First-principles data

When the (101) surface of Bi2SeS2 [Immm] (ending in Bi over S) is calculated with r²SCAN+rVV10, the outward relaxation of surface Bi atoms relative to the slab center is -0.25 Å.
When the (110) surface of YAlO3 [Cmcm] (ending in AlO over Y2AlO3) is calculated with DFT-r2SCAN, the outward relaxation of surface Al atoms relative to the slab center is -1.04 Å and the outward relaxation of surface O atoms relative to the slab center is -1.24 Å.
When the (110) surface of Ru3Sn7 [Im-3m] (ending in half a plane of Sn over Ru) is calculated with DFT-r2SCAN, the outward relaxation of surface Sn atoms relative to the slab center is -0.19 Å.
When V₆CoGa(110) surface [Pm3̄] (terminated by half a layer of V, with 2 V and CoGa beneath) is calculated with DFT-r2SCAN, the outward relaxation of surface V atoms relative to the slab center is -0.30 Å.
We ran DFT-r2SCAN on the (10-11) surface of Ti3Al [P63/mmc] (ending in TiAl over 2 Ti) and found that its outward relaxation of surface Ti atoms relative to the slab center is -0.14 Å and its outward relaxation of surface Al atoms relative to the slab center is -0.08 Å.
When Heusler Co₂TaGa(111) surface (terminated by half a layer of Ga, with Co beneath) is calculated with DFT-r2SCAN, the outward relaxation of surface Ga atoms relative to the slab center is -0.15 Å.
We ran DFT-r2SCAN on NiAs-type niobium monosulfide(101̄0) surface (S-terminated, with 2 Nb beneath) and found that its outward relaxation of surface S atoms relative to the slab center is 0.04 Å.
We ran DFT-r2SCAN on SrHgPb(101̄0) surface [P6₃mc] (terminated by half a layer of Sr, with HgPb beneath) and found that its outward relaxation of surface Sr atoms relative to the slab center is -0.41 Å.
We ran DFT-r2SCAN on V₃Cr₃Ga₂(101̄1) surface [R32] (terminated by half a layer of Cr, with VCrGa beneath) and found that its outward relaxation of surface Cr atoms relative to the slab center is -0.01 Å.
When Zn₂GeSiN₄(100) surface [P2₁] (ZnGeN-terminated, with N beneath) is calculated with DFT-r2SCAN, the outward relaxation of surface Zn atoms relative to the slab center is 0.22 Å, the outward relaxation of surface Ge atoms relative to the slab center is 0.21 Å and the outward relaxation of surface N atoms relative to the slab center is -0.36 Å.
We ran DFT-r2SCAN on wolframite-type gallium tantalate(111) surface (O-terminated, with O and O beneath) and found that its outward relaxation of surface O atoms relative to the slab center is -0.07 Å.
We ran DFT-r2SCAN on the (010) surface of La2Rh2CuGe3 [Amm2] (ending in La2Rh2CuGe3 over La2Rh2CuGe3) and found that its outward relaxation of surface Rh atoms relative to the slab center is -0.27 Å, its outward relaxation of surface La atoms relative to the slab center is 0.04 Å and its outward relaxation of surface Cu atoms relative to the slab center is 0.07 Å.
We ran DFT-r2SCAN on the (0001) surface of Zr5Pb3O [P63/mcm] (ending in half a plane of Zr2O over Zr3Pb3) and found that its outward relaxation of surface Zr atoms relative to the slab center is -0.01 Å and its outward relaxation of surface O atoms relative to the slab center is -0.78 Å.
When the (001) surface of AgHg2AlS4 [I-42m] (ending in half a plane of Hg over 2 S) is calculated with DFT-r2SCAN, the outward relaxation of surface Hg atoms relative to the slab center is -1.20 Å.
When α-PbO2-type magnesium fluoride(001) surface (F-terminated, with Mg beneath) is calculated with DFT-r2SCAN, the outward relaxation of surface F atoms relative to the slab center is -0.06 Å.
We ran DFT-r2SCAN on Bi₁₂SnO₂₀(110) surface [I23] (terminated by half a layer of Bi, with 3 O beneath) and found that its outward relaxation of surface Bi atoms relative to the slab center is -0.29 Å.
We ran DFT-r2SCAN on the (10-12) surface of SmCuSi [P63/mmc] (ending in CuSi over 2 Sm) and found that its outward relaxation of surface Cu atoms relative to the slab center is -0.20 Å and its outward relaxation of surface Si atoms relative to the slab center is -0.20 Å.
We ran DFT-r2SCAN on the (010) surface of BaCu(SeO3)2 [C2/c] (ending in half a plane of O over half a plane of O and 2 O) and found that its outward relaxation of surface O atoms relative to the slab center is -1.50 Å.
When Sr₃CoIrO₆(112̄0) surface [R3̄c] (terminated by 2 Sr, with 2 O beneath) is calculated with DFT-r2SCAN, the outward relaxation of surface Sr atoms relative to the slab center is -0.21 Å.
When the (10-10) surface of Co5Ni [P-62m] (ending in 2 Co over CoNi) is calculated with DFT-r2SCAN, the outward relaxation of surface Co atoms relative to the slab center is -0.09 Å.
When the (111) surface of Heusler Au2ZrIn [Fm-3m] (ending in half a plane of In over Au) is calculated with DFT-r2SCAN, the outward relaxation of surface In atoms relative to the slab center is -0.32 Å.
When BaMgAu₂Zn₂(101̄0) surface [P3̄m1] (AuZn-terminated, with BaMg beneath) is calculated with DFT-r2SCAN, the outward relaxation of surface Au atoms relative to the slab center is -0.26 Å and the outward relaxation of surface Zn atoms relative to the slab center is -0.10 Å.
We ran r²SCAN+rVV10 on AsS₂(1̄11) surface [P1̄] (AsS-terminated, with S beneath) and found that its outward relaxation of surface As atoms relative to the slab center is -0.38 Å and its outward relaxation of surface S atoms relative to the slab center is 0.04 Å.
When hcp ruthenium(0001) surface (Ru-terminated, with Ru beneath) is calculated with DFT-r2SCAN, the outward relaxation of surface Ru atoms relative to the slab center is -0.07 Å.
When strontium tellurite(001) surface [P2₁/c] (O-terminated, with Sr beneath) is calculated with DFT-r2SCAN, the outward relaxation of surface O atoms relative to the slab center is 0.19 Å.
We ran r²SCAN+rVV10 on the (110) surface of Sr4BiPO [I4mm] (ending in half a plane of Sr over Sr2BiPO) and found that its outward relaxation of surface Sr atoms relative to the slab center is -0.28 Å.
When rock-salt lead telluride(210) surface [Fm3̄m] (PbTe-terminated, with PbTe beneath) is calculated with r²SCAN+rVV10, the outward relaxation of surface Te atoms relative to the slab center is 0.00 Å and the outward relaxation of surface Pb atoms relative to the slab center is -0.24 Å.
When the (102) surface of V6O11 [P-1] (ending in half a plane of O over half a plane of O and 2 O) is calculated with DFT-r2SCAN, the outward relaxation of surface O atoms relative to the slab center is -0.01 Å.
When Cs₂Li₂GeO₄(101) surface [P1̄] (Li-terminated, with 2 Cs beneath) is calculated with DFT-r2SCAN, the outward relaxation of surface Li atoms relative to the slab center is -0.32 Å.
We ran DFT-r2SCAN on the (10-10) surface of RuIr2 [P-3m1] (ending in half a plane of Ru over Ir) and found that its outward relaxation of surface Ru atoms relative to the slab center is -0.18 Å.
When Sc₂Zr₃C₄(001) surface [C2/m] (Sc-terminated, with C beneath) is calculated with DFT-r2SCAN, the outward relaxation of surface Sc atoms relative to the slab center is -0.11 Å.
When the (10-1) surface of CuMn(PO4)2 [P21/m] (ending in 2 O over O) is calculated with DFT-r2SCAN, the outward relaxation of surface O atoms relative to the slab center is -0.06 Å.